## monoclinic AgCu$_{2}$O$_{2}$(SO$_{4}$)$_{2}$ (space group C2/m), (001)-oriented surface, a half layer of AgO$_{2}$ termination above S
r2SCAN results
γ$_{surf}$: 0.28 J/m2